DFT results

* cubic ruthenium aluminide (space group Pm-3m), V_Ru–Cl complex, Cl coordinated by 8 Al and 3 Ru: r²SCAN vibrational energy ħω of Cl in the fixed host (lowest of three modes) 13 meV, vibrational energy ħω of Cl in the fixed host (middle of three modes) 16 meV, vibrational energy ħω of Cl in the fixed host (highest of three modes) 22 meV